Computed values

DFT-PBEsol run on rock-salt BaO (Fm-3m) finished: temperature coefficient of the bandgap dE_g/dT around 300 K, excluding thermal expansion = 0.041 meV/K, clamped-ion dielectric permittivity within GGA-PBEsol = 4.2, mean energy of the infrared-active phonon modes at the PBEsol level = 48 meV [expt.: electronic permittivity 4 (square of refractive index)]
DFT-PBEsol run on cubic Na2Te (Fm-3m, No. 225) finished: temperature coefficient of the bandgap dE_g/dT around 300 K, excluding thermal expansion = -0.641 meV/K, clamped-ion dielectric permittivity within GGA-PBEsol = 4.5, ε_0 (PBEsol) = 7.9, mean energy of the infrared-active phonon modes at the PBEsol level = 22 meV
DFT-PBEsol run on hexagonal KBaSb (P63/mmc, No. 194) finished: temperature coefficient of the bandgap dE_g/dT around 300 K, excluding thermal expansion = 0.078 meV/K, clamped-ion dielectric permittivity within GGA-PBEsol = 9.2, ε_0 (PBEsol) = 20.5, mean energy of the infrared-active phonon modes at the PBEsol level = 14 meV
DFT-PBEsol run on tetragonal BiOI (P4/nmm) finished: temperature coefficient of the bandgap dE_g/dT around 300 K, excluding thermal expansion = -0.490 meV/K, clamped-ion dielectric permittivity within GGA-PBEsol = 7.6, ε_0 (PBEsol) = 38.3, mean energy of the infrared-active phonon modes at the PBEsol level = 27 meV
DFT-PBEsol run on tetragonal RbAuI2 (I-42m, No. 121) finished: temperature coefficient of the bandgap dE_g/dT around 300 K, excluding thermal expansion = -2.020 meV/K, clamped-ion dielectric permittivity within GGA-PBEsol = 4.4, ε_0 (PBEsol) = 6.8, mean energy of the infrared-active phonon modes at the PBEsol level = 9 meV